Calculated properties

crystal	symmetry	system	functional	remark	result
gas-phase abstraction W((CH3)3CN)2(N(CH3)2)2 + H → W((CH3)3CN)2(CH3NCH2)(N(CH3)2) + H2	-	-	PW6B95-D3(BJ)//ωB97X-D3(BJ)	the same calculation in ωB97M-V missed its lab check on activation energies	activation enthalpy at 298 K (from separated reactants, doublet path) 1.7 kJ/mol
hydroxylated monoclinic HfO2(-111) surface (2.3 terminal OH/nm², 2.3 bridging OH/nm²)	-	surface Hf atom (bonded to 6 O and H, and to C of the adsorbate; 1.6 Å below the adsorbate-free surface's top heavy atom) beside intact adsorbed HfCp2Me2, adsorbed at an areal density of 0.76/nm²	r²SCAN ΔSCF on r²SCAN+rVV10 geometries	its lab check passed, but had no case like this; less sure for a transition metal in a compound	core-level Hf 4f7/2 binding-energy shift (relative to the substrate's own line) 0.17 eV; initial-state part of the Hf 4f7/2 shift (relative to the substrate's own line) 0.20 eV; final-state (screening) part of the Hf 4f7/2 shift (relative to the substrate's own line) -0.03 eV
Mo(acac)3 on Mo(110) with 6.8 preadsorbed O atoms per nm²	-	1.75 nm² cell, acac: acetylacetonate	optB88-vdW//rev-vdW-DF2	the same calculation in rev-vdW-DF2 missed its lab check on clean surfaces	adsorption energy (negative if bound) -4.94 eV; change in adsorption energy from the clean surface (positive if weaker) 1.56 eV
AlP (F-43m) at 6.25% S occupancy of the P site (1.5×10²¹ S atoms per cm³)	-	periodic dopants in charge state q = 0, undoped lattice parameters from r2SCAN, w/o SOC	r²SCAN	not checked against measurements	band velocity relative to the undoped band's (corrected for the array's band folding, at the Fermi surface) 1.01; spectral weight kept by the unfolded band (at the Fermi surface) 95 %; share of the band on S (at the Fermi surface) 4.1 %; share of the band on the replaced atom before doping (at the Fermi surface) 2.7 %
Ti transport along the Σ11 (113)/[1-10] symmetric tilt grain boundary in face-centred cubic Ir	-	-	GGA-PBEsol	the same calculation in r2SCAN missed its lab check	migration barrier of the pair of substitutional Ti and a vacancy on Ir sites (along [1-10]) 1.45 eV; migration barrier of the pair of substitutional Ti and a vacancy on Ir sites (along [33-2]) 2.64 eV
a-Ga-Zn-O (cation ratio Ga:Zn = 1:1)	-	Ga atom (neighbours O at 1.81, 1.83, 1.85 and 1.87 Å; nearest metal Zn at 3.17 Å; 2.56 Å from the defect) at interstitial H (charge +1; as a hydroxyl; nearest metals Ga at 2.4 Å, Zn at 2.5 Å, Ga at 2.6 Å, Zn at 3.1 Å and Zn at 3.1 Å)	r²SCAN ΔSCF	not checked against measurements; a learned potential made the glass; includes a lasting rearrangement of the glass; without the cell's charged background, about 0.2 eV higher per unit of positive charge	core-level Ga 2p binding-energy shift (relative to its element's mean in the defect-free film) 0.22 eV
Si nitride Si-N bond cleavage by H2F3⁻ (Si(NHSiH3)F2-NHSiH3 cluster, aqueous phase)	-	explicit solvation by 3 further H2O, 1 mol dm⁻³ etchant, by an associative mechanism	LC-ωPBE-D3(BJ)/SMD//B3LYP-D4	this method missed its lab check	Gibbs energy of the reactant complex relative to the separated reactants (25 °C) 31.4 kJ/mol; Gibbs energy of the first transition state relative to the separated reactants (Si-F forms and H transfer, 25 °C) 51.7 kJ/mol; Gibbs energy of the first intermediate relative to the separated reactants (adduct, 25 °C) 11.8 kJ/mol; Gibbs energy of the second transition state relative to the separated reactants (2 H transfers, 25 °C) 12.4 kJ/mol; Gibbs energy of the second intermediate relative to the separated reactants (adduct, 25 °C) -1.4 kJ/mol; Gibbs energy of the third transition state relative to the separated reactants (Si-F forms and H transfer, 25 °C) 14.7 kJ/mol
reaction AlH3(N(CH3)3)* → AlH2(N(CH3)3)* + H* on Al/Ir-terminated IrAl(110) precovered with 9.8 F per nm²	-	cell cross-section 1.02 nm^2	RPBE//rev-vdW-DF2	the layer has a lower arrangement that the search missed; the surface itself rearranges; counts from the reactant's rearranged layer; the top may be too high, as its layer is in a higher form than the reactant's; the search may have missed a lower arrangement of the layer; may include a further rebuilding of the surface; the clean surface's value is doubtful	energy of the transition state less that on the clean surface, both relative to the gas -0.78 eV
a rearranged form of amorphous Al2O3 with F, after replacing 5.4 O per nm² by 2 F each	-	1.11 nm² cell	r²SCAN+rVV10	a rebuilt layer, which a real surface needn't reach; from a provisional projection; one patch of a glass that a learned potential made	mean ICOHP of the intact back bonds to F, O before the modification (lifted surface Al bonded to 1 F of the added atoms) -5.14 eV; mean ICOHP of the intact back bonds to F, O after the modification (lifted surface Al bonded to 1 F of the added atoms) -4.97 eV
O3* on cod-precovered Ru(0001) (1.3 cod/nm²)	-	1.59 nm² cell, cod: 1,5-cyclooctadiene	r²SCAN+rVV10//rev-vdW-DF2	the same calculation in rev-vdW-DF2 missed its lab check on clean surfaces; includes a transfer of charge that depends on the cell, and is probably overstated; an adsorbed state may be short-lived; only a state on top of the layer, and a chemisorbed one may have been missed; it may split as it lands	adsorption energy (negative if bound) -1.09 eV
cubic W	Pm-3n	potassium diffusion by exchange with a vacancy, substitutional on the W site, paired with V_W	RPBE on r²SCAN geometries	not checked against measurements	migration barrier (along [010]) 4.65 eV; upper bound on the migration barrier (in all three dimensions) 5.14 eV; top of the highest hop in which the guest moves (above the lowest guest-vacancy pair) 4.65 eV; solute-vacancy binding energy (positive if they attract) 3.10 eV
gaseous AlF3(PMe3)	-	name: trifluoro(trimethylphosphine)aluminium	binary-encounter-Bethe (BEB) theory on G0W0 levels//ωB97X-D3(BJ)	this method missed its lab check	peak total electron-impact ionization cross section 17.6 Å²
Ni3Si	Pm-3m	Ta on Si's site	RPBE on r²SCAN geometries	not checked against measurements	solution energy (against bulk Ta and bulk Si) 0.60 eV
cubic Y2O3	Ia-3	vacancy of Y, on the Y site with 6 O neighbours at a mean 2.28 Å, net spin 0 μB at charge -1 and 1 μB at charge -2, in a metastable form at charge -1	DD-r²SCAN	one charge is never the lowest (negative U); a lower electronic state was found; one charge would lose its carrier to a band; such values missed their lab check	vertical emission energy if radiative (electron capture at charge -1) 5.73 eV
N_O point defect close to the interface of amorphous Al2O3 on amorphous InGaZnO4	-	0.6 Å into the amorphous InGaZnO4 from interface 2, at a site bonded to 1 Al + 1 Ga + 1 In, Fermi level at the VBM of amorphous InGaZnO4, against N2 molecules and O2 molecules	r²SCAN	one site in one model; includes a wider rearrangement of the stack; not converged with the cell's size; an unsure charge correction; its depth differs with its charge; not checked against measurements	formation energy (charge +5) 0.45 eV; formation energy (charge +4) 1.44 eV
interfacial F interstitial in the coincidence cell of tetragonal MoSi2(110) on N-terminated WC-type TaN(0001)	-	one solute atom per 0.71 nm², with TaN strained 2.8% and 2.5% to fit a 4:9 surface-cell match at 0.1° rotation	GGA-PBEsol	the same calculation in r2SCAN missed its lab check; an idealized interface, with no sites tried inside the TaN; the fracture surfaces are metastable	Rice-Wang change in the work of separation per solute atom (negative if embrittling) (solute on the TaN fracture surface) -2.64 eV
orthorhombic TiSi2	Fddd	freestanding 3.1 nm (111) film, cell axes a, b, c in order of increasing length, atomic layers: 50, termination: Si on both faces, unrelaxed outermost Si–Si interlayer spacing: 0.28 Å	RPBE on rescaled r²SCAN geometries	this method missed its lab check on elements' work functions; partly reconstructed from the ideal cut	work function 4.87 eV
tetragonal (P4mm) PbZr0.5Ti0.5O3(001) sandwiched between short-circuited Rh(001) electrodes	-	16 cation planes thick, ending in (Zr,Ti)O2 below and PbO above, ordered alloy, fcc Rh strained to fit the film, single domain, polarized toward the top interface	r²SCAN+rVV10	not checked against measurements	mean out-of-plane polar cation-anion offset in the bulk 0.42 Å
amorphous In-Ga-Zn oxide (In:Ga:Zn = 2:1:3)	-	O atom (of a hydroxyl; neighbours Zn at 2.05 Å (which has 4 O), In at 2.16 Å (5 O), In at 2.51 Å (6 O); H at 0.988 Å; 0.99 Å from the defect) at two interstitial H from a split H2 (charge 0; as one H on metal and a hydroxyl; the metals nearest to either H are Zn at 1.7 Å, Zn at 1.8 Å, Zn at 2.2 Å, In at 2.6 Å and In at 2.8 Å)	HSE06 ΔSCF on r²SCAN geometries	a learned potential made the glass	core-level O 1s binding-energy shift (relative to its element's mean in the defect-free film) 1.54 eV
a-Ga-Zn-O (cation ratio Ga:Zn = 2:1)	-	O atom (bonded to 3 Ga; 2.71 Å from the defect) at an O vacancy with one H 2.2 Å away (charge -1; as H on metal; the missing O was bonded to 2 Ga and 1 Zn; the metals nearest to the vacant site are Ga at 1.2 Å, Zn at 1.9 Å, Ga at 2.4 Å, Ga at 2.7 Å and Zn at 3.1 Å)	HSE06 on r²SCAN geometries	such values missed their lab check; a learned potential made the glass; metals trap two of the electrons	quadrupole coupling C_Q of ¹⁷O 6.52 MHz
AlN(10-10), with one OH on each top Al and one H on each top N, after replacing 6.5 OH per nm² by Br	-	0.93 nm² cell	HSE06//r²SCAN+rVV10	the starting surface has a lower form	highest occupied level of the slab's upper half (relative to vacuum) -6.67 eV; lowest unoccupied level of the slab's upper half (relative to vacuum) -2.51 eV
MoO2Cl2 adsorbed on the clean m-ZrO2(001) surface	-	associative (non-dissociative) adsorption at 0.93 nm⁻²	r²SCAN+rVV10	partly dissociated, with a bond stretched by over 18%; the surface is metastable, as it has a lower form; at best metastable, as a reacted form is lower in r2SCAN+rVV10; a bond of the surface opens	shortest bond from adsorbate Cl to surface Zr 2.61 Å; shortest bond from adsorbate O to surface Zr 2.11 Å; shortest bond from adsorbate Mo to surface O 1.93 Å; largest change in Mo-Cl bond length on adsorption 0.477 Å; largest change in Mo-O bond length on adsorption 0.118 Å
elementary step RuCl2(CO)3(ads) → RuCl(CO)3(ads) + Cl(ads) on CsCl-structured RuSi(110) terminated by both Ru and Si, at Ru precoverage of 16.5 nm⁻²	-	cell cross-section 0.97 nm^2	harmonic transition-state theory on RPBE//rev-vdW-DF2	the program warned about an electronic state; no saddle, as the path falls straight to the products; may be too fast, as any rise to the separated fragments isn't counted; further bonds break past the saddle	log10 of the reaction probability per collision from the gas (300 °C) 0.0
polar orthorhombic (Pca21) Hf0.5Zr0.5O2 with Sc on 12.5% of the cation sites and W on 6.25% of the cation sites	-	stress-free, one quasi-random Hf13Zr13Sc4W2O64 cell	GGA-PBEsol	-	mean static permittivity (at fixed strain) 25.6; static permittivity along the long axis a (at fixed strain) 21.8; static permittivity along b (at fixed strain) 28.3; static permittivity along the polar axis c (at fixed strain) 26.8
amorphous In-Ga-Zn oxide (In:Ga:Zn = 1:1:2)	-	mean spectrum of 8 random O atoms, defect-free, quenched sample 6, 1 eV broadening, energy scale calibrated to ZnO's measured peak	r²SCAN with half a core hole	not checked against measurements; a learned potential made the glass	peak cross-section of the O K-edge absorption (1st of 2 peaks) 1.01 Mb; peak cross-section of the O K-edge absorption (2nd of 2 peaks) 0.92 Mb
amorphous In-Ga-Zn-O (In:Ga:Zn = 1:3:6)	-	O atom (bonded to 1 In, 1 Ga and 2 Zn; 3.87 Å from the defect) at interstitial H (charge -1; as a hydroxyl; nearest metals Ga at 2.5 Å, Zn at 2.7 Å, Ga at 2.8 Å, Zn at 2.9 Å and In at 2.9 Å)	r²SCAN	such values missed their lab check; a learned potential made the glass; metals trap two of the electrons, and in HSE06 such forms are almost never as stable as charge +1; includes a lasting rearrangement of the glass	quadrupole coupling C_Q of ¹⁷O -2.32 MHz; field-gradient asymmetry η 0.81
wurtzite GaN co-doped with Be (4.17% of cation sites) and Si (4.17% of cation sites)	-	unstressed, one Ga44Be2Si2N48 SQS, uniform polarity inversion across the flat-layer hexagonal state	HSE06 on r²SCAN+rVV10 geometries	-	computed band gap (at the transition state) 2.83 eV
clean (110)-oriented GaAs surface	-	O atom (bonded to H and C) of intact adsorbed HCOOH, adsorbed at an areal density of 0.74/nm²	r²SCAN ΔSCF on r²SCAN+rVV10 geometries	not checked against measurements; less sure, as electrons probably drifted into a level that the hole pulls down	core-level O 1s binding-energy shift (relative to O bonded to H and C in gaseous HCOOH) -1.63 eV; final-state (screening) part of the O 1s shift (relative to O bonded to H and C in gaseous HCOOH) -2.69 eV
a shorted capacitor of polar (Pca21) Hf0.5Zr0.5O2 (111) between Ru(0001) electrodes	-	6 cation planes thick, ordered alloy, hcp Ru strained to fit the film, abrupt single-domain model, polarization counted from cubic fluorite, with Pt in place of the metal of the electrode's first plane at its top interface, polarized toward the top interface	PBEsol on r²SCAN+rVV10 geometries	the same calculation in HSE06 missed its lab check	electron barrier (interface that the polarization points away from) 1.57 eV; electron barrier (interface that the polarization points toward) 1.83 eV; hole barrier (interface that the polarization points away from) 2.46 eV; hole barrier (interface that the polarization points toward) 2.20 eV
reaction Ni(acac)2* → Ni(CH3C(O)CHC(CH2)O)(acac)* + H* on Ni/Si-terminated NiSi(111) precovered with 5.2 Cl per nm²	-	1.54 nm² cell, acac: acetylacetonate	harmonic transition-state theory on RPBE//rev-vdW-DF2	the layer rearranges into a higher form than its reference, and a lower one may exist; the search may have missed a lower arrangement of the layer; any barrier to entering the layer is left out; may be too fast, as any rise to the separated fragments isn't counted	log10 of the reaction probability per collision from the gas (300 °C, if the layer doesn't block it) -35.0
4H-SiC	-	fluorine interstitial complexed with scandium incorporated on the silicon sublattice, 4H polytype, charge +1, spin 1/2, on the quasi-cubic site of Si, about Cs symmetry, nucleus: Si with 4 C at 1.87 to 1.89 Å, 1.87 Å from the atom with the most spin, mean of 2 alike	HSE06	the isotropic part lacks core polarization	principal ²⁹Si hyperfine value (smallest in size) 25.7 MHz; principal ²⁹Si hyperfine value (middle in size) 26.7 MHz; principal ²⁹Si hyperfine value (largest in size) 27.5 MHz
clean Si(001)-2×1	-	band of the Ge-H stretch of GeH2 bonded to Ge (one mode per cell) at the reacting site after the step Ge2H6(g) → Ge2H5* + H* (at the two atoms of one dimer (bare Ge and bare Ge)), 2.4 nm² cell	r²SCAN+rVV10	the product may have lower forms	harmonic wavenumber 2062 cm-1; anharmonic wavenumber (Morse estimate) 1967 cm-1; harmonic wavenumber with D in place of H 1467 cm-1